crystal & space group & functional & remark & result \\
\hline
(201)-oriented SnBr$_2$ surface & #62 & r²SCAN+rVV10 & - & specific surface energy 0.19 J/m² \\
PbTaS$_2$ & #187 & r²SCAN, for the best-conducting or the mean polarisation & above a zero of ε1 at 1.53 eV that is too damped to count & E$_{pl}$ of the lowest plasmon mode (best-conducting or average polarization) 18.97 eV \\